{"formula": "Pb₂Cd₃S₄Se", "sg": "Imm2", "xc": "DFT-PBEsol", "cell parameter a [angstrom]": 4.242, "lattice parameter b [angstrom]": 4.296, "length of lattice vector c [angstrom]": 31.87, "density ρ [g/cm3]": 5.484, "mean distance to the closest neighbouring atom [angstrom]": 2.632, "distance from lead to the closest atom in its first coordination shell [angstrom]": 2.810}
{"formula": "Si₃CSn₂", "sg": "P3m1", "case": "at 2 GPa", "xc": "DFT-PBE", "density of states N(E) averaged over approximately EF ± 0.2 eV [states/eV per atom]": 0.268}
{"formula": "Sr₂CrHfO₆", "sg": "Fm3̄m", "xc": "r²SCAN+rVV10", "net magnetic moment μ [Bohr magnetons per atom]": 0.20}
{"formula": "ordered PbS₀.₅Se₀.₅", "case": "free-standing 2D crystal, +2% uniaxial strain in its plane, at right angles to a shortest lattice vector, other dimensions held", "xc": "HSE06@PBE", "remark": "doubtful", "ionisation energy [eV]": 4.81}
{"formula": "TiSiO₄", "sg": "F4̄3m", "case": "+1.2% shear strain between [110] and [001]", "xc": "DFT-HSE06", "computed minimum direct energy gap [eV]": 5.914}
{"formula": "ScAlO₃", "sg": "R3c", "case": "+1.6% biaxial strain in the (0001) plane", "xc": "DFT (LDA)", "elastic strain energy [meV/atom]": 7.280, "mean in-plane stress (negative in compression) [GPa]": 7.740}
{"formula": "In2SeS", "case": "sheet", "xc": "r²SCAN+D4", "computed band gap Eg [eV]": 2.30}
{"formula": "TiTa₂NbCo₈", "sg": "P3m1", "xc": "MACE-MPA-0 (machine-learned potential)", "atomic volume [A^3/atom]": 12.7}
{"formula": "VTaO4", "sg": "I-4m2", "case": "-2% biaxial strain in the (110) plane", "xc": "MACE-MPA-0 (machine-learned potential)", "elastic strain energy [meV/atom]": 5.634, "mean in-plane stress (negative in compression) [GPa]": -3.508}
{"formula": "ZnAl₆SiN₈", "sg": "Pm", "case": "+1.5% biaxial strain in the (010) plane, other dimensions held", "xc": "HSE06@PBE", "computed band gap Eg [eV]": 4.61}
{"formula": "HfZrCrN3", "sg": "P3m1", "xc": "DFT-r2SCAN", "atomic volume [A^3/atom]": 10.8}
{"formula": "Cs2NaI3", "sg": "P-3m1", "xc": "DFT-PBE", "hole conductivity effective mass (directional harmonic mean) [m0]": 1.189, "Voigt–Reuss–Hill shear modulus [GPa]": 4.29, "VRH Young's modulus [GPa]": 11.30, "C11 [GPa]": 13.45, "C12 [GPa]": 7.88}